DFT results

Within r2SCANh, TiSi₂O₆ [C2/c] is found to have a net moment of 0.00 μB per atom.

Within r2SCAN, YbHf₂N₂ (ytterbium hafnium nitride) [R-3m] is found to have a net moment of 0.00 μB per atom.

Pm2Ti2O7 [Fd-3m] was studied in r2SCAN (remark: 4f moments left out), where its net moment equals 0.00 μB per atom.

Within r2SCAN, BaIr3O6 [Cmcm] (remark: the magnetic order is undecided) is found to have a net moment of 0.10 μB per atom.

aluminum oxide hydroxide (AlO(OH)) [R3m] was studied in r2SCAN+rVV10, where its net moment equals 0.00 μB per atom.

VGaB (vanadium gallium boride) [Cmcm] was studied in r2SCAN (remark: the magnetic order is undecided), where its net moment equals 0.00 μB per atom.

Ac₄Ga₂PN₅ [C2/c] was studied in r2SCAN+rVV10, where its net moment equals 0.00 μB per atom.

Within r2SCAN, Zr2Ta4Ni6Al [R-3m] is found to have a net moment of 0.00 μB per atom.

SiAs2Se4 [P42/m] was studied in r2SCAN+rVV10, where its net moment equals 0.00 μB per atom.

TcSi2 [I4/mmm] was studied in r2SCAN, where its net moment equals 0.00 μB per atom.

Na2(NH3)H2 [Cm] was studied in r2SCAN+rVV10, where its net moment equals 0.00 μB per atom.

Within r2SCAN+rVV10, In4Se5 [Cmcm] is found to have a net moment of 0.00 μB per atom.